Q: What does DFT-LDA give for the Sn₃STe₂(10-10) surface (P-3m1) (7.5 Å film) (remark: doubtful: it includes the strain energy of another functional's geometry)?
A: The surface energy γ is 0.4 J m⁻².

Task: estimate the GGA-PBEsol result for the PdNi(11-20) surface (P-6m2) (8.0 Å film).
Answer: magnetization M 0.5 μ_B/atom

Task: estimate the PBE+D3(BJ) result for NbWS₂Se₂ (Cm).
Answer: unit-cell edge length a 12.20 Å, b lattice parameter 3.297 Å, c 5.722 Å, volumetric mass density 7.284 g/cc, average nearest-neighbour interatomic distance 2.460 Å and β (conventional cell) 98.96 °

Task: estimate the GGA-PBEsol result for a nanosheet of SnCuO₂.
Answer: work function Φ 5.2 eV

Q: What does GGA-PBE give for the Sn₂GeSeTe₂(11-20) surface (P3m1) (4.3 Å film)?
A: The electron affinity (EA) is 3.8 eV.

Q: What does optB88-vdW give for the ScVSi₂(1 0 0) surface (Pmn2₁) (3.6 Å film)?
A: The work function Φ is 4.4 eV.

Q: What does r²SCAN give for γ-TiAl?
A: The density of states within about 0.4 eV of the Fermi energy is 0.792 states/eV per atom.

Task: estimate the PBE+D3(BJ) result for I_{Se} (site 4 of 4) in TaSSe (P3m1) (1 in 12).
Answer: unit-cell edge length a 3.368 Å, c 24.59 Å, average distance from the impurity site to the 3 nearest atoms 2.809 Å and volume change per atom 1.545 %

Task: estimate the PBE+D3(BJ) result for a nanosheet of MoSSe (P6₃mc) (1 layer).
Answer: average nearest-neighbour interatomic distance 2.447 Å, z_max − z_min of the atomic positions 3.245 Å and unit-cell edge length a 3.216 Å

Task: estimate the r²SCAN result for HfTiMo₂Si₄ (C2/m).
Answer: V/N 15 Å3/atom

Task: estimate the GGA-PBE result for the PdPt₃(1 1 1) surface (Pm-3m) (4.6 Å film).
Answer: work function Φ 5.5 eV

Task: estimate the r²SCAN result for the Zr₂Ag(0 0 1) surface (I4/mmm) (17.9 Å film).
Answer: work function Φ 3.8 eV

Task: estimate the GGA-PBE result for Be2TeSe (Cm).
Answer: V/N 20 Å3/atom

Q: What does GGA-PBEsol give for the (100) surface of Mg5ZnO6 (C2/m) (19.0 Å film)?
A: The calculated energy gap is 3.2 eV.

Q: What does DFT-LDA give for Ba2CaOsO6 (Fm-3m)?
A: The unit-cell edge length a is 8.236 Å.
In experiments on Ba2CaOsO6 (Fm-3m), a = 8.319 Å (double perovskite).

Task: estimate the GGA-PBEsol result for the MnP(0 0 1) surface (Pnma) (5.8 Å film) (remark: doubtful).
Answer: density of states within about 0.2 eV of the Fermi energy 1.347 states/eV per atom